Computed values

| Crystal | Space group | Case | Functional | Remark | Result |
|---|---|---|---|---|---|
| V-W compound VW | #227 | - | hybrid DFT (HSE06) | - | V/N 14.4 Å^3/atom |
| CdB$_{2}$GeO$_{6}$ | #148 | keeping the MgB$_{2}$GeO$_{6}$ lattice | AM05 | - | computed smallest valence-to-conduction band gap at the same k-point 4.583 eV |
| CdBa$_{2}$Te$_{2}$F$_{2}$ | #115 | - | DFT (PBEsol) | - | elastic-constant Debye temperature T$_{D}$ 206.2 K |
| silver gold aluminum oxide AgAuAl$_{2}$O$_{4}$ | #187 | (1,1) superlattice | DFT (r2SCAN) | - | hole eff. mass (directional harmonic avg.) 0.482 m_e; ω$_{max}$(Γ) of the simulation cell 801.1 cm⁻¹ |
| In$_{2}$Sb$_{2}$S$_{3}$Se$_{3}$ | #160 | biaxial ε$_{∥}$ = -2%, (0001) plane | PET-OMat-S+D3(BJ) (machine-learned potential) | - | ΔE vs. the undeformed cell 6.741 meV atom⁻¹; mean in-plane normal stress in the tension-positive convention -2.186 GPa |
| magnesium hafnium nitride MgHfN$_{2}$ | #166 | - | revTPSS | - | enthalpy of formation -1.54 eV/atom |
| Cd-Ga compound Cd$_{3}$Ga$_{2}$ | #164 | - | DFT (r2SCAN) | - | V/N 22.2 Å^3/atom |
| alpha-Al$_{4}$SiC$_{4}$ | - | biaxial ε$_{∥}$ = -1.5%, (0001) plane | hybrid DFT (HSE06) | without LO-TO splitting | ω$_{max}$(Γ) 925 cm⁻¹ |
| copper tin tungsten selenide Cu$_{6}$SnWSe$_{8}$ | #216 | - | r²SCAN+SOC | - | V/N 22.5 Å^3/atom |
| Nb-W compound NbW | #65 | P = 7.5 GPa | DFT (r2SCAN) | - | V/N 16.3 Å^3/atom |
| barium nickel phosphide BaNi$_{2}$P$_{2}$ | #139 | biaxial ε$_{∥}$ = +3.6%, (001) plane | vdW-DF | without LO-TO splitting | ω$_{max}$(Γ) 295 cm⁻¹ |
| rubidium vanadium manganese fluoride Rb$_{2}$VMnF$_{6}$ | #225 | - | SCAN+rVV10 | - | net magnetization 0.20 Bohr magnetons per atom |
| Mg-Zr-Ir-Co compound MgZrIrCo | #216 | biaxial ε$_{∥}$ = +3%, (110) plane | HSE12 | - | computed E$_{g}$ 0.00 eV |
| cubic Zr$_{3}$N$_{4}$ | - | biaxial ε$_{∥}$ = +2%, (001) plane | DFT (r2SCAN) | without LO-TO splitting | ω$_{max}$(Γ) 673 cm⁻¹ |
| Hf-Zr-Rh compound Hf$_{2}$ZrRh | #123 | -1.6% axial strain in the [110] direction | DFT (r2SCAN) | - | average Poisson strain 0.600 % |
| lead silicide Pb$_{2}$Si$_{3}$ | #12 | keeping the Sn$_{2}$Si$_{3}$ lattice | DFT (r2SCAN) | - | mean density of states in a window of roughly ±0.2 eV centred on E$_{F}$ 0.076 states/eV per atom |
| Fe-Ag-Cu compound FeAg$_{2}$Cu | #123 | - | PET-OMat-S (machine-learned potential) | - | lowest zone-center optical phonon frequency (negative if imaginary) 82.02 cm⁻¹ |
| Mg-Sc-Pd compound MgSc$_{2}$Pd$_{3}$ | #123 | +2.4% axial strain in the [110] direction | hybrid DFT (HSE06) | - | lowest zone-center optical phonon frequency (negative if imaginary) 76.43 cm⁻¹ |
| tantalum nickel silicide TaNiSi | #12 | - | r²SCAN+rVV10 | - | enthalpy of formation -0.63 eV/atom |
| Ga$_{5}$InP$_{3}$As$_{3}$ | #156 | - | DFT (r2SCAN) | - | a-axis lattice constant 3.964 Å; lattice parameter c 19.72 Å; volumetric mass density 4.833 g/cm³; mean NN distance 2.419 Å |
| CdZn3Te4 | R3m | - | evGW0@r²SCAN | - | computed smallest valence-to-conduction band gap at the same k-point 2.282 eV |
| A15 V3Ge | Pm-3n | -2.4% uniaxial strain along [110] | DFT (PBEsol) | without LO-TO splitting | ω$_{max}$(Γ) 296 cm⁻¹ |
| K2MgGeO4 | I-4 | - | DFT (PBEsol) | - | elastic modulus C$_{13}$ 47.58 GPa; elastic modulus C$_{33}$ 52.88 GPa; elastic modulus C$_{44}$ 33.53 GPa; polycrystalline Poisson's ratio ν (Hill average) 0.310; longitudinal wave velocity of the polycrystalline aggregate 5.299 km s⁻¹; polycrystalline shear wave velocity 2.779 km s⁻¹ |
| tungsten nitride W$_{2}$N | #58 | - | hybrid DFT (HSE06) | - | mean density of states in a window of roughly ±0.2 eV centred on E$_{F}$ 0.437 states/eV per atom |